{"compound": "monoclinic hafnium(IV) oxide", "system": "substitutional Ta on the Hf site complexed with substitutional Sn on the Hf site, charge 0, spin 1/2, about C1 symmetry, nucleus: Ta with 7 O at 1.92 to 2.21 Å, part of the defect, 3.45 Å from the atom with the most spin", "method": "DFT-HSE06", "remark": "this charge is never the stable one", "net spin on the atom (in its Voronoi cell) [electrons]": 0.087, "net s spin on the atom (in its PAW sphere) [electrons]": 0.013, "net d spin on the atom (in its PAW sphere) [electrons]": 0.090, "net f spin on the atom (in its PAW sphere) [electrons]": 0.001}
{"compound": "4H-carborundum", "space_group": "P6_3mc", "system": "substitutional vanadium on the Si site complexed with substitutional Cl on the C site, 4H polytype, charge -1, spin 3/2, on the hexagonal site of C and the hexagonal site of Si, about Cs symmetry, nucleus: Si with 4 C at 1.84 to 1.91 Å, 2.78 Å from the atom with the most spin", "method": "PBEsol on HSE06 geometries", "net spin on the atom (in its Voronoi cell) [electrons]": 0.070}